Zn₂HgMg₂Te₅ [R3m, #160] by PBE (remark: without LO-TO splitting) -> highest-frequency Γ mode without LO–TO splitting 271 cm⁻¹
MoAg [P21/m] by MACE-MPA-0 (machine-learned potential) (remark: without LO-TO splitting) -> highest-frequency Γ mode without LO–TO splitting 166 cm⁻¹
BaSrTiO4 [I4mm] by PBEsol (remark: without LO-TO splitting) -> highest-frequency Γ mode without LO–TO splitting 547 cm⁻¹
MoW₂Si₆ [C222, #21] by PET-MAD-S 1.6 (machine-learned potential) (remark: without LO-TO splitting) -> highest-frequency Γ mode without LO–TO splitting 424 cm⁻¹
Au2Cu2InSn [I4mm] by PET-MAD-S 1.6 (machine-learned potential) (remark: without LO-TO splitting) -> highest-frequency Γ mode without LO–TO splitting 174 cm⁻¹
CuFeSe2 [P3m1] by PBE (remark: without LO-TO splitting) -> highest-frequency Γ mode without LO–TO splitting 263 cm⁻¹
MoWGe₂Si₂ [P4mm, #99] by PET-OMAD-S (machine-learned potential) (remark: without LO-TO splitting) -> highest-frequency Γ mode without LO–TO splitting 367 cm⁻¹
PbLiOI [C2/m, #12] by PBE (remark: without LO-TO splitting) -> highest-frequency Γ mode without LO–TO splitting 569 cm⁻¹
TiZrPb₂O₆ [Amm2, #38] by SevenNet-l3i5 (machine-learned potential) (remark: without LO-TO splitting) -> highest-frequency Γ mode without LO–TO splitting 776 cm⁻¹
Ni₃Fe₄ [C2/m, #12] by MACE-MPA-0 (machine-learned potential) (remark: without LO-TO splitting) -> highest-frequency Γ mode without LO–TO splitting 273 cm⁻¹
Zn₂SeTe [P3m1, #156] by PBEsol (remark: without LO-TO splitting) -> highest-frequency Γ mode without LO–TO splitting 212 cm⁻¹
NbTa [Cmme, #67] by SevenNet-0 (machine-learned potential) (remark: without LO-TO splitting) -> highest-frequency Γ mode without LO–TO splitting 140 cm⁻¹
Li2TaNbO6 [Amm2] by MACE-MPA-0 (machine-learned potential) (remark: without LO-TO splitting) -> highest-frequency Γ mode without LO–TO splitting 821 cm⁻¹
AlTiO₃ [R3c, #161] by PBEsol (remark: without LO-TO splitting) -> highest-frequency Γ mode without LO–TO splitting 654 cm⁻¹
MoW₂Ta₂ [I4mm, #107] by EAM (force field) (remark: without LO-TO splitting) -> highest-frequency Γ mode without LO–TO splitting 202 cm⁻¹
SnGeBi₄Te₈ [Cm, #8] by PET-OMat-S+D3(BJ) (machine-learned potential) (remark: without LO-TO splitting) -> highest-frequency Γ mode without LO–TO splitting 163 cm⁻¹